Simulation summary

RbKRhCl6 (P312) by r2SCAN+rVV10 -> shortest Rh–Cl distance 2.33 Å, shortest K–Cl distance 3.06 Å, shortest Rb–Cl distance 3.25 Å
Ruddlesden–Popper LaMn2O7Sr2 by r2SCAN+U -> shear modulus of elasticity 87.5 GPa, modulus of elasticity in tension 221 GPa, Poisson's coefficient ν 0.26, calculated density 5.92 g/cc, bulk modulus of elasticity 153 GPa, A^U 0.01
Ca2Ni3AgAs4 (P-4m2) by DFT (r2SCAN) -> plasma frequency 3.77 eV, Fermi-surface rms average of v_F 5.36 ×10⁵ m/s, product of resistivity and mean free path 19.3 ×10⁻¹⁶ Ω m², ħω_p,min 2.81 eV, largest principal plasma frequency 4.17 eV, ρλ along the most favorable axis 15.6 ×10⁻¹⁶ Ω m²
rhombohedral In2MgSe4 (R-3m) by r2SCAN+rVV10 -> density of states effective mass for electrons 0.14 m₀, conduction-band effective DOS at 300 K 1.3e+18 cm⁻³, energy distance from the lowest conduction band to the next 1.08 eV, hole eff. mass 2.4 m₀, hole density-of-states effective mass 7.8 m₀, VB effective density of states at 300 K 5.5e+20 cm⁻³
triclinic As2Cs4MnS8 (P-1) by r2SCAN+rVV10 -> K/G 2.03, longitudinal sound velocity 2.89 km s⁻¹, shear-wave speed c_s 1.57 km s⁻¹, average sound speed v_avg 1.76 km s⁻¹, θ_Debye 167 K, glass limit of κ_lat 0.34 W/(m K)
rhombohedral BiLaRh2 (R-3m) by DFT (r2SCAN) -> main component V_zz of the EFG tensor at Bi 22.0 ×10²¹ V/m², η_Q(Bi) 0.00, absolute value of eQV_zz/h at the bismuth nucleus 225 MHz, highest ν_NQR(Bi) 37.4 MHz
CrSb2 (Pnnm) by DFT (r2SCAN) -> ε_2^inter(3 eV) 21, ε_2^inter(5 eV) 9.9
tetragonal Ni2Si2Y (P4/nmm) by DFT (r2SCAN) -> ε_2^inter(3 eV) 10, ε_2^inter(5 eV) 8.2